First-principles data

Within PBEsol, a (001) slab of orthorhombic AuTiHfN [Cmcm] (thickness t = 4.3 Å) is found to have an electronic density of states near the Fermi level (within about 0.2 eV) of 0.835 states/eV per atom. Within N12-SX, a (001) slab of tetragonal HgCs₂F₄ [I4/mmm] (thickness t = 14.2 Å) is found to have a calculated band gap of 3.7 eV. Within MACE-MPA-0 (machine-learned potential), N replacing Te (NTe) in monoclinic AlCu₂TeSe₂ [Cm] (sublattice concentration 1/6) is found to have a substitution energy E_sub of 1.0 eV. A (001) slab of monoclinic Zn₂Ag₂Au₃ [C2/m] (thickness t = 18.9 Å) was studied in r2SCAN, where its workfunction equals 4.6 eV. Within r2SCAN, Ni replacing Fe (NiFe) (next to 4 Al and 8 Fe) in tetragonal AlGaFe₆ [P4/mmm] (4.17% Ni-doped) is found to have a unit-cell parameter a of 3.601 angstrom, a length of lattice vector c of 7.439 angstrom, an average bond length at the dopant site (12 nearest neighbors) of 2.559 angstrom and a relative change in volume per atom of -0.188 %. Within HLE17, hexagonal Cd₃Gd [P6₃/mmc] is found to have a total magnetic moment per atom of 1.8 μ_B/atom. Within HSE06, a (100) slab of β-Cu₃Ti (thickness t = 6.4 Å) is found to have a workfunction of 4.5 eV. Bi replacing Te (BiTe) (4-fold site) in triclinic SnAsTe₃ [P-1] (sublattice concentration 1/18) was studied in r2SCAN (remark: doubtful: the cells may differ in a second way, such as a distortion that only some of them made, so their differences needn't come from the stated change), where its unit-cell parameter a equals 4.003 angstrom, its lattice constant b equals 7.541 angstrom, its length of lattice vector c equals 11.26 angstrom and its relative change in volume per atom equals 3.142 %. Within r2SCAN, tetragonal Co₂Fe₉Mn [P4/mmm] is found to have an electronic density of states near the Fermi level (within about 0.4 eV) of 0.612 states/eV per atom, a spin polarization P close to the Fermi level of -54.55 % and a maximum spin magnetic moment on a single atom of 3.444 μB. orthorhombic CuInTlCl₂Br₂ [Cmcm] was studied in HSE06 (remark: doubtful: it includes the strain energy of another functional's geometry), where its formation enthalpy equals -0.7 eV/atom. A (010) slab of orthorhombic Zn₂RhIr₂Y₃Mg [Amm2] (thickness t = 12.3 Å) was studied in HSE06, where its electronic density of states near the Fermi level (within about 0.2 eV) equals 0.262 states/eV per atom. Within LDA, a free-standing 2D crystal of monoclinic MnRhSe₄ [P2/m] (layer number N = 1) is found to have a workfunction of 5.5 eV. A neutral He interstitial in Ni6CuGe [P-6m2] (24-atom cell, from the pure elements) was studied in PET-OMat-S (machine-learned potential), where its E_form equals 45.9 eV. Mo3Rh [Pm-3n] was studied in r2SCAN, where its cell volume per atom equals 15 Å³/atom. A neutral C interstitial in ScNi6P4 [P-6m2] (33-atom cell) was studied in r2SCAN, where its electronic density of states near the Fermi level (within about 0.4 eV) equals 0.431 states/eV per atom. hexagonal Sn₃Co₂RuSc₃ [P-62m] was studied in PBEsol, where its cell volume per atom equals 17 Å³/atom. Within r2SCAN, a (110) slab of tetragonal AlIn₂Zr₃ [P4/mmm] (thickness t = 6.5 Å) is found to have an average nearest-neighbor distance ⟨dNN⟩ of 3.026 angstrom, a slab thickness between the outermost nuclei of 4.605 angstrom and a shortest interatomic distance d_min of 2.913 angstrom. A (010) slab of orthorhombic GaNiPt₄ [Cmmm] (thickness t = 11.1 Å) was studied in r2SCAN, where its average nearest-neighbor distance ⟨dNN⟩ equals 2.597 angstrom, its slab thickness between the outermost nuclei equals 9.015 angstrom and its shortest interatomic distance d_min equals 2.569 angstrom. orthorhombic Ga₄AuAgLa₂ [Amm2] was studied in HSE06, where its compression modulus equals 76 GPa. Rb replacing Cs (RbCs) in tetragonal cesium tetrachloropalladate(II) [P4/mmm] (12.5% Rb-doped) was studied in GW (G₀W₀@r2SCAN), where its calculated largest energy gap near the Fermi level equals 4.699 eV and its calculated occupied-unoccupied gap equals 4.699 eV. La2Co2Si [R-3m] was studied in TM, where its electronic density of states near the Fermi level (within about 0.4 eV) equals 1.077 states/eV per atom. Within r2SCAN, a (100) slab of tetragonal Al₂In₃AsSb₄ [I-4m2] (thickness t = 6.7 Å) is found to have an E_vac − E_CBM of 4.6 eV. Neutral interstitial F (Fᵢ) in rhombohedral cadmium metastannate [R3c] (40-atom simulation cell) was studied in PBEsol+D3(BJ), where its calculated occupied-unoccupied gap equals 0.367 eV. Within DD-RSH-CAM, Ni substituting for Ge in β-Ge3N4 [P63/m] (1 in 18) (remark: doubtful) is found to have a calculated largest energy gap near the Fermi level of 2.414 eV. Within PBEsol, triclinic Ga₃Al₃N₅P [P1] is found to have a hole effective mass (harmonic mean over directions) of 1.050 mₑ, a median ħω of optical transitions of 6.486 eV and a mixing energy relative to Al₆N₅P and Ga₆N₅P in the R3 structure of -3.814 meV/atom. A (10-10) slab of trigonal Cs₃ClBr₂ [P-3m1] (thickness t = 17.4 Å) was studied in HSE06, where its surface energy per unit area equals 0.2 J/m². tetragonal Ag₂Pt₉Ni₃Ir₂ [I4/mmm] was studied in PET-OMat-S (machine-learned potential), where its shear sound speed (polycrystalline) equals 2.026 km/s and its Debye characteristic temperature from elastic data equals 275.6 K. rhombohedral InPd₂RhSc₄ [R-3m] was studied in r2SCAN, where its electronic density of states near the Fermi level (within about 0.4 eV) equals 0.583 states/eV per atom. Within r2SCAN, C replacing O (CO) in rhombohedral Zr₆NO [R32] (sublattice concentration 1/4) (remark: doubtful: a label or description may not fit the structure that was computed) is found to have a substitution energy E_sub of 4.1 eV. Within HSE06, monoclinic YCaO₄ [Cm] is found to have an electronic density of states near the Fermi level (within about 0.2 eV) of 0.480 states/eV per atom. A (010) slab of monoclinic CuRh₅ [C2/m] (thickness t = 5.6 Å) was studied in WC, where its workfunction equals 4.9 eV. A (100) slab of orthorhombic Zn₃Cu₂ [Fdd2] (thickness t = 8.7 Å) was studied in vdW-DF-cx (remark: doubtful: it includes the strain energy of another functional's geometry), where its surface energy per unit area equals 1.2 J/m².